formula  symmetry  case  theory  result
monoclinic zirconia  P21/c, monoclinic  Sr–N defect pair (Sr_Zr–N_O), charge +2, spin 1/2, on the O site with 3 Zr at a mean 2.09 Å, about C1 symmetry, nucleus: Zr with 6 O at 2.07 to 2.20 Å and 1 N at 2.41 Å, 2.41 Å from the atom with the most spin  r2SCAN on HSE06 geometries  quadrupole coupling eQVzz/h of ⁹¹Zr -46.0 MHz; net spin on the atom (in its Voronoi cell) -0.004 electrons
HZO  Pc, monoclinic  Si–C defect pair (Si_Hf–C_O), polar orthorhombic phase, Hf and Zr in alternate (001) planes, charge +1, spin 1/2, on the O site with 2 Hf and 1 Zr at a mean 2.11 Å, about C1 symmetry, nucleus: Zr with 7 O at 2.09 to 2.26 Å, 3.12 Å from the atom with the most spin  HSE06 hybrid DFT  quadrupole coupling eQVzz/h of ⁹¹Zr -38.8 MHz; field-gradient asymmetry η 0.81; net spin on the atom (in its Voronoi cell) 0.010 electrons; net s spin on the atom (in its PAW sphere) 0.003 electrons; net p spin on the atom (in its PAW sphere) 0.001 electrons; net d spin on the atom (in its PAW sphere) 0.007 electrons